Calculated properties

r2SCAN+rVV10 predicts that a free-standing (100) film of 6 cation layers cut from body-centred tetragonal (P42/mnm) AlN (indexed on a 5.3 × 5.3 × 3.1 Å cell, bare) (remark: not checked against measurements) has a surface stress along the cell's 3.10 Å edge (positive if tensile) of -2.52 N/m, a surface stress perpendicular to the cell's 3.10 Å edge (positive if tensile) of -2.88 N/m and a magnitude of the shear surface stress along the cell's 3.10 Å edge of 0.00 N/m.